Within DFT (PBEsol), TiTaV₂O₈ (space group No. 10) is found to have a mean V–neighbor distance (6 nearest neighbors) of 1.958 Å and a mean Ta–neighbor distance (6 nearest neighbors) of 1.982 Å.
Within DFT (PBE), W₂NbVO₈ (space group No. 35) is found to have a mean V–neighbor distance (6 nearest neighbors) of 2.008 Å.
Within DFT (PBEsol), TiVO₄ (space group No. 7) is found to have a mean V–neighbor distance (6 nearest neighbors) of 1.917 Å.
HfNbVTiO₈ (space group No. 47) was studied in DFT (PBEsol), where its mean V–neighbor distance (6 nearest neighbors) equals 1.986 Å.
Ti2Ta2NbVC6 (space group Amm2) was studied in r2SCAN meta-GGA, where its mean V–neighbor distance (6 nearest neighbors) equals 2.185 Å.
Within DFT (PBEsol), TaVO₅ (space group No. 10) is found to have a mean V–neighbor distance (6 nearest neighbors) of 1.917 Å.
Within DFT (PBEsol), VRuNb₂O₈ (space group No. 71) (remark: doubtful) is found to have a mean V–neighbor distance (6 nearest neighbors) of 1.962 Å.
Within DFT (PBEsol), NbV₂C₃ (space group No. 71) is found to have a mean V–neighbor distance (6 nearest neighbors) of 2.104 Å.